DFT results

Q: What does r2SCAN+rVV10 give for Ti(0001) with adsorbed HF and no other surface species or termination layer (coverage 0.84 per nm², reacted: split into F (on Ti) and H (on Ti), 1 F-H bond opened) (remark: the slab's magnetism is unchecked; the slab's magnetism is probably much exaggerated; some Bader basins are ill defined)?
A: The net Bader charge on the adsorbate's original atoms is -1.51 e.

Task: estimate the r2SCAN+rVV10 result for Cl2 adsorbate on a clean RuAl(110) substrate (coverage 1.00 per nm², reacted: split into 2 × Cl (on Al and Ru), 1 Cl-Cl bond opened).
Answer: net Bader charge on the adsorbate's original atoms -1.33 e and work function change on adsorption 0.10 eV

Task: estimate the r2SCAN+rVV10 result for Br2 adsorbed on bare Si(100), with buckled dimers (p(2×2)) (coverage 0.85 per nm², reacted: split into 2 × Br (on Si), 1 Br-Br bond opened).
Answer: net Bader charge on the adsorbate's original atoms -1.38 e and vacuum level shift on adsorption 0.20 eV

Task: estimate the r2SCAN+rVV10 result for XeF2/NiSi(010), clean surface, Pnma setting (b shortest) (coverage 0.89 per nm², reacted: split into Xe (on Ni) and 2 × F (on Si), 2 Xe-F bonds opened) (remark: the thin slab distorts; the surface is metastable, as it has a lower form).
Answer: net Bader charge on the adsorbate's original atoms -1.72 e and work function change on adsorption -0.06 eV

Q: What does r2SCAN+rVV10 give for Mo(110) with adsorbed SiH2I2 and no other surface species or termination layer (coverage 0.89 per nm², reacted: split into Si (on Mo), 2 × H (on Mo) and 2 × I (on Mo), 2 Si-H and 2 I-Si bonds opened)?
A: The net Bader charge on the adsorbate's original atoms is -2.22 e and the work function change on adsorption is -0.34 eV.

Task: estimate the r2SCAN+rVV10 result for Cl2 on θ = 0.5 ML O (threefold hollows, 2×1) on W(110) (coverage 0.88 per nm², reacted: split into 2 × Cl (on W), 1 Cl-Cl bond opened).
Answer: net Bader charge on the adsorbate's original atoms -1.09 e and work function change on adsorption -0.03 eV

Task: estimate the r2SCAN+rVV10 result for AlMe3 adsorbed on bare Si0.5Ge0.5(100), with buckled dimers (p(2×2)) (coverage 0.82 per nm², reacted: split into AlC2H6 (on Ge and Si) and CH3 (on Si), 1 Al-C bond opened) (remark: one random arrangement of the alloy).
Answer: net Bader charge on the adsorbate's original atoms -0.03 e and vacuum level shift on adsorption -0.76 eV

Task: estimate the r2SCAN+rVV10 result for trimethylindium on clean Rh(111) (coverage 1.01 per nm², reacted: split into InCH3 (on Rh) and 2 × CH3 (on Rh), 2 In-C bonds opened).
Answer: net Bader charge on the adsorbate's original atoms 0.03 e and work function change on adsorption -1.07 eV